First-principles data

[r2SCAN on HSE06 geometries] 4H-SiC [P63mc], vanadium (V, which isn't a vacancy) on Si's site next to interstitial H, 4H polytype, charge +1, spin 1/2, on the quasi-cubic site of Si, about C1 symmetry, nucleus: C with 4 Si at 1.85 to 1.89 Å, 3.95 Å from the atom with the most spin: net spin on the atom (in its Voronoi cell) = 0.011 electrons
[DD-PBE0 on HSE06 geometries] beta-Ga2O3 [C2/m], W on Ga's site, charge +1, spin 1, on the Ga site with 6 O at a mean 2.00 Å, about C1 symmetry, nucleus: W with 6 O at 1.95 to 2.11 Å, part of the defect and with the most spin: net spin on the atom (in its Voronoi cell) = 1.526 electrons
[PBEsol on HSE06 geometries] germanium, substitutional Co dopant, at the measured lattice, charge 0, spin 1/2, about C3v symmetry, nucleus: Ge with 4 Ge at 2.44 to 2.45 Å, 4.01 Å from the atom with the most spin, mean of 3 alike (remark: another electronic state than HSE06's; may be spin-contaminated): net spin on the atom (in its Voronoi cell) = 0.019 electrons
[r2SCAN on HSE06 geometries] α-aluminum(III) oxide [No. 167], Au substituting for Al, charge -1, spin 1/2, about C1 symmetry, nucleus: O with 3 Al at 1.81 to 1.93 Å and 1 Au at 2.05 Å, 2.05 Å from the atom with the most spin: net spin on the atom (in its Voronoi cell) = 0.114 electrons
[HSE] monoclinic hafnium(IV) oxide, Cu–Y complex (Cu_{i}–Y_{Hf}), charge +1, spin 1/2, about C1 symmetry, nucleus: Hf with 7 O at 2.05 to 2.23 Å and 1 Cu at 2.55 Å, 2.55 Å from the atom with the most spin: net spin on the atom (in its Voronoi cell) = -0.006 electrons, net d spin on the atom (in its PAW sphere) = -0.005 electrons
[DD-PBE0 on HSE06 geometries] ordered Hf0.5Zr0.5O2 [No. 7], Y–W complex (Y_{Zr}–W_{Hf}), polar orthorhombic phase, Hf and Zr in alternate (001) planes, charge -1, spin 1, about C1 symmetry, nucleus: Y with 8 O at 2.18 to 3.06 Å, part of the defect, 3.74 Å from the atom with the most spin: net spin on the atom (in its Voronoi cell) = 0.004 electrons
[HSE] tetragonal rutile tin(IV) oxide, Ca substituting for Sn, charge -1, spin 1/2, about Cs symmetry, nucleus: Sn with 6 O at 1.99 to 2.12 Å, 2.12 Å from the atom with the most spin: net spin on the atom (in its Voronoi cell) = -0.006 electrons, net s spin on the atom (in its PAW sphere) = -0.003 electrons, net p spin on the atom (in its PAW sphere) = -0.007 electrons, net d spin on the atom (in its PAW sphere) = -0.003 electrons, net f spin on the atom (in its PAW sphere) = 0.001 electrons
[HSE] alpha-quartz SiO2 [P3221], S on O's site next to a vacancy of Si, charge +1, spin 1/2, about C1 symmetry, nucleus: Si with 4 O at 1.59 to 1.64 Å, 2.99 Å from the atom with the most spin (remark: this charge is never the stable one): net spin on the atom (in its Voronoi cell) = 0.006 electrons, net s spin on the atom (in its PAW sphere) = -0.002 electrons, net p spin on the atom (in its PAW sphere) = 0.001 electrons, net d spin on the atom (in its PAW sphere) = 0.004 electrons
[r2SCAN on HSE06 geometries] cubic diamond (carbon), O–Mg complex (O_{C}–Mg_{C}), charge -1, spin 1/2, about Cs symmetry, nucleus: C with 4 C at 1.53 to 1.55 Å, 2.34 Å from the atom with the most spin: net spin on the atom (in its Voronoi cell) = 0.026 electrons
[DD-PBE0 on HSE06 geometries] zinc-blende SiGe [F-43m], Cd on Si's site, an ordered alloy, charge -1, spin 1/2, about Cs symmetry, nucleus: Si with 4 Ge at 2.40 Å, 5.95 Å from the atom with the most spin, mean of 2 alike (remark: sensitive to the k-mesh): net spin on the atom (in its Voronoi cell) = 0.016 electrons
[HSE] C-type yttrium sesquioxide, Bi substituting for Y, charge -1, spin 1/2, on the Y site with 6 O at a mean 2.28 Å, about C3 symmetry, nucleus: Y with 6 O at 2.24 to 2.34 Å, 3.74 Å from the atom with the most spin, mean of 3 alike (remark: this charge is never the stable one): net spin on the atom (in its Voronoi cell) = 0.028 electrons, net p spin on the atom (in its PAW sphere) = 0.003 electrons, net d spin on the atom (in its PAW sphere) = 0.009 electrons, net f spin on the atom (in its PAW sphere) = 0.002 electrons
[r2SCAN on HSE06 geometries] bixbyite diindium trioxide [No. 206], Au substituting for In, charge +1, spin 1/2, on the In site with 6 O at a mean 2.18 Å, about Ci symmetry, nucleus: In with 6 O at 2.12 to 2.27 Å, 3.38 Å from the atom with the most spin, mean of 2 alike (remark: this charge is never the stable one): net spin on the atom (in its Voronoi cell) = -0.001 electrons
[DD-PBE0 on HSE06 geometries] beta-trisilicon tetranitride [No. 176], Mg–Hf complex (Mg_{Si}–Hf_{Si}), charge -1, spin 1/2, about Cs symmetry, nucleus: Si with 4 N at 1.64 to 1.77 Å, 3.43 Å from the atom with the most spin, mean of 2 alike: net spin on the atom (in its Voronoi cell) = 0.000 electrons
[r2SCAN on HSE06 geometries] tetragonal germanium(IV) oxide, Sc substituting for Ge, charge 0, spin 1/2, about Cs symmetry, nucleus: O with 2 Ge at 1.82 to 1.84 Å and 1 Sc at 2.02 Å, 2.86 Å from the atom with the most spin, mean of 2 alike: net spin on the atom (in its Voronoi cell) = 0.025 electrons
[DD-PBE0 on HSE06 geometries] hexagonal lanthanum sesquioxide, N–Ge complex (N_{O}–Ge_{La}), charge +1, spin 1/2, on the O site with 4 La at a mean 2.39 Å, about C1 symmetry, nucleus: La with 6 O at 2.35 to 2.75 Å and 1 N at 2.61 Å, 2.61 Å from the atom with the most spin (remark: this charge is never the stable one): net spin on the atom (in its Voronoi cell) = 0.002 electrons
[r2SCAN on HSE06 geometries] diamond cubic Si [Fd-3m], Bi on Si's site next to a vacancy of Si, charge 0, spin 1/2, about Cs symmetry, nucleus: Si with 4 Si at 2.36 Å, 3.84 Å from the atom with the most spin, mean of 2 alike (remark: the ground state is unsure; may be spin-contaminated): net spin on the atom (in its Voronoi cell) = 0.033 electrons
[r2SCAN on HSE06 geometries] wurtzite ZnO [P63mc], Ir on Zn's site, charge +2, spin 1/2, about Cs symmetry, nucleus: Ir with 5 O at 1.92 to 2.07 Å, part of the defect and with the most spin (remark: sensitive to the k-mesh): net spin on the atom (in its Voronoi cell) = 0.596 electrons
[HSE] zinc-blende GaP [F-43m], Si on Ga's site next to a vacancy of P, charge -1, spin 1/2, about C1 symmetry, nucleus: Ga with 4 P at 2.35 to 2.37 Å, 4.0 Å from the atom with the most spin (remark: a lower, rearranged state exists): net spin on the atom (in its Voronoi cell) = 0.024 electrons, net s spin on the atom (in its PAW sphere) = 0.007 electrons, net p spin on the atom (in its PAW sphere) = 0.012 electrons, net d spin on the atom (in its PAW sphere) = 0.004 electrons
[r2SCAN on HSE06 geometries] wurtzite AlN [P63mc], Zr on Al's site next to interstitial H, charge -1, spin 1/2, about Cs symmetry, nucleus: Al with 4 N at 1.83 to 1.91 Å, 5.31 Å from the atom with the most spin: net spin on the atom (in its Voronoi cell) = 0.006 electrons
[HSE] zircon-type hafnium(IV) silicate, Ni substituting for Hf, charge -1, spin 3/2, about Cs symmetry, nucleus: Ni with 6 O at 1.99 to 2.13 Å, part of the defect and with the most spin: net spin on the atom (in its Voronoi cell) = 2.187 electrons, net s spin on the atom (in its PAW sphere) = 0.001 electrons, net p spin on the atom (in its PAW sphere) = -0.004 electrons, net d spin on the atom (in its PAW sphere) = 2.168 electrons
[HSE] Si2N2O [Cmc21], C on N's site next to C on N's site, charge 0, spin 1, about C1 symmetry, nucleus: Si with 1 O at 1.62 Å, 1 N at 1.72 Å and 2 C at 1.81 to 1.82 Å, 1.82 Å from the atom with the most spin: net spin on the atom (in its Voronoi cell) = 0.032 electrons, net s spin on the atom (in its PAW sphere) = -0.007 electrons, net p spin on the atom (in its PAW sphere) = -0.012 electrons, net d spin on the atom (in its PAW sphere) = 0.020 electrons